r2SCAN on HSE06 geometries run on 3C-SiC, O incorporated on the C sublattice neighboring a C vacancy (O_C–V_C), 3C polytype, charge state +1, S = 1/2, approximately Cs symmetry finished: combined contribution of all carbon atoms to the net spin magnetisation = 0.37 electrons, combined contribution of all oxygen atoms to the net spin magnetisation = 0.00 electrons, combined contribution of all silicon atoms to the net spin magnetisation = 0.64 electrons